protonolysis reaction TiBr2I2(g) + HI(g) → TiBrI3(g) + HBr(g) / ωB97X-D3(BJ) / Ti-I distance (new bond in the first product): 2.49 Å / Ti-I Mayer bond order (new bond in the first product): 1.33 / Hirshfeld charge on the Ti in the first product: 0.20 e / H-Br distance (new bond in the second product): 1.42 Å / H-Br Mayer bond order (new bond in the second product): 0.99
gas-phase protonolysis TS for Ti(CH3O)2I2 + CH3OH → Ti(CH3O)3I + HI, on the singlet surface / ωB97X-D3(BJ) / Ti-I distance (breaking bond): 3.84 Å / Ti-I Mayer bond order (breaking bond): 0.11 / H-O distance (breaking bond): 1.30 Å / H-O Mayer bond order (breaking bond): 0.30 / Ti-O distance (forming bond): 1.88 Å / Ti-O Mayer bond order (forming bond): 0.73